## Mn2NiAuSb2 in R3m, at 8 GPa
DFT-PBEsol results
near-Fermi-level density of states (DOS, window half-width ≈ 0.2 eV): 0.351 states/eV per atom
spin polarisation near the Fermi level: 0.56 %
maximum local spin moment: 3.743 μB

## B2 MgAu in Pm-3m
DFT-PBEsol results
near-Fermi-level density of states (DOS, window half-width ≈ 0.2 eV): 0.271 states/eV per atom
mean magnitude of the group velocity on the Fermi surface: 13.05 10⁵ m/s
melting temperature Tm: 1353 K
expt.: melting point = 1150 °C (thermal analysis)

## ordered Hf0.6Ti0.4N in R-3m, +1% uniaxial strain along [11-20], other dimensions held
DFT-PBE results
near-Fermi-level density of states (DOS, window half-width ≈ 0.2 eV): 0.408 states/eV per atom
strain energy per atom: 1.578 meV per atom
applied uniaxial stress (σ > 0 for tension): 4.442 GPa

## MnPtAgGe in F-43m
DFT-PBE results
near-Fermi-level density of states (DOS, window half-width ≈ 0.2 eV): 0.334 states/eV per atom
mean magnitude of the group velocity on the Fermi surface: 6.174 10⁵ m/s
spin polarisation near the Fermi level: 1.69 %
maximum local spin moment: 4.125 μB

## MnSnNP in P3m1
DFT-PBEsol results
near-Fermi-level density of states (DOS, window half-width ≈ 0.2 eV): 0.513 states/eV per atom
mean magnitude of the group velocity on the Fermi surface: 3.061 10⁵ m/s
spin polarisation near the Fermi level: -24.87 %
maximum local spin moment: 2.033 μB

## AlB2-type ErSi2, -1% biaxial strain in the (0001) plane
DFT-PBEsol results
remark: doubtful
near-Fermi-level density of states (DOS, window half-width ≈ 0.2 eV): 3.363 states/eV per atom
mean magnitude of the group velocity on the Fermi surface: 0.572 10⁵ m/s
spin polarisation near the Fermi level: -90.93 %
strain energy per atom: 0.351 meV per atom

## VSe2 in P-3m1, on the lattice of SnSe2
DFT-PBE results
near-Fermi-level density of states (DOS, window half-width ≈ 0.2 eV): 1.166 states/eV per atom
spin polarisation near the Fermi level: 81.46 %
maximum local spin moment: 1.844 μB

## MnRuAs in P-62m, at 3 GPa
DFT (LDA) results
near-Fermi-level density of states (DOS, window half-width ≈ 0.2 eV): 0.718 states/eV per atom
spin polarisation near the Fermi level: -12.80 %
maximum local spin moment: 3.242 μB

## TaAsBr, 2D form
DFT-PBE results
near-Fermi-level density of states (DOS, window half-width ≈ 0.2 eV): 1.031 states/eV per atom

## Fe3CoB4 in Pm
DFT-PBE results
near-Fermi-level density of states (DOS, window half-width ≈ 0.2 eV): 0.691 states/eV per atom
spin polarisation near the Fermi level: -73.74 %
maximum local spin moment: 1.219 μB

## ordered W0.8Mo0.2N in P-6m2, +3% uniaxial strain along [0001]
revPBE results
near-Fermi-level density of states (DOS, window half-width ≈ 0.2 eV): 0.571 states/eV per atom

## TiCrC2 in R-3m, +1.6% biaxial strain in the (11-20) plane, other dimensions held
DFT-PBEsol results
near-Fermi-level density of states (DOS, window half-width ≈ 0.2 eV): 0.495 states/eV per atom
mean magnitude of the group velocity on the Fermi surface: 2.760 10⁵ m/s
strain energy per atom: 9.932 meV per atom
⟨σ∥⟩ (tension positive): 11.16 GPa

## TaPtGe in P4/nmm, at 4 GPa
DFT-PBE results
near-Fermi-level density of states (DOS, window half-width ≈ 0.2 eV): 0.672 states/eV per atom

## CoIr2Si6 in P-3m1, on the lattice of CoNi2Si6
DFT-PBE results
near-Fermi-level density of states (DOS, window half-width ≈ 0.2 eV): 0.279 states/eV per atom

## TlAs in Pm-3m
DFT-PBEsol results
near-Fermi-level density of states (DOS, window half-width ≈ 0.2 eV): 0.598 states/eV per atom

## Ag6ZnSn in Pmm2
DFT (r2SCAN) results
near-Fermi-level density of states (DOS, window half-width ≈ 0.2 eV): 0.322 states/eV per atom

## NiSi2 in Fm-3m
LAK results
near-Fermi-level density of states (DOS, window half-width ≈ 0.2 eV): 0.271 states/eV per atom
mean magnitude of the group velocity on the Fermi surface: 6.670 10⁵ m/s

## ordered Ta3Ge0.5Si0.5 in Pm-3, +2% biaxial strain in the (001) plane, other dimensions held
DFT (LDA) results
near-Fermi-level density of states (DOS, window half-width ≈ 0.2 eV): 1.094 states/eV per atom

## Ni3In2Sb2 in C2/m, +1.5% shear strain between [100] and [010]
DFT (LDA) results
near-Fermi-level density of states (DOS, window half-width ≈ 0.2 eV): 0.496 states/eV per atom

## TlNbGe2 in P63mc
DFT (r2SCAN) results
near-Fermi-level density of states (DOS, window half-width ≈ 0.2 eV): 0.462 states/eV per atom

## BaY2FeO5 in Immm
DFT-PBEsol results
near-Fermi-level density of states (DOS, window half-width ≈ 0.2 eV): 0.368 states/eV per atom
spin polarisation near the Fermi level: -74.59 %
maximum local spin moment: 2.775 μB

## WC-type VN in P-6m2, +2% uniaxial strain along [1-100]
DFT (LDA) results
near-Fermi-level density of states (DOS, window half-width ≈ 0.2 eV): 0.170 states/eV per atom
strain energy per atom: 6.160 meV per atom
applied uniaxial stress (σ > 0 for tension): 11.90 GPa

## GeBiGaTe4 in I-4m2
DFT-PBE results
near-Fermi-level density of states (DOS, window half-width ≈ 0.2 eV): 0.560 states/eV per atom

## ordered Hf0.5Ti0.5Se2 in Cmmm
DFT-PBEsol results
near-Fermi-level density of states (DOS, window half-width ≈ 0.2 eV): 0.150 states/eV per atom